HSE06 ΔSCF on r2SCAN+rVV10 geometries predicts that a Si atom (in ClH2Si; bonded to 2 H and Cl, and to 2 N of the surface) of the adsorbed product of the step N-H* + SiH2Cl2 → N-SiH2Cl* + HCl on AlN(10-10), with one NH2 on each top Al and one H on each top N (coverage 1.08 per nm²) (remark: not checked against measurements; the product may have lower forms) has a core-level Si 2p3/2 binding-energy shift (relative to Si bonded to 2 H and 2 Cl in gaseous SiH2Cl2) of -3.70 eV. PBEsol ΔSCF on r2SCAN+rVV10 geometries gives a Si atom (bonded to 3 H and N) of intact adsorbed SiH3(NiPr2) on bare Ru(0001) (coverage 0.99 per nm²) (remark: not checked against measurements; at best metastable, as a reacted form is lower; the hole is probably overscreened in this small cell; a charge-transfer final state, so the main line may lie higher) a core-level Si 2p3/2 binding-energy shift (relative to Si bonded to 3 H and N in gaseous SiH3(NiPr2), after adding the adsorbate-free surface's work function) of -0.33 eV.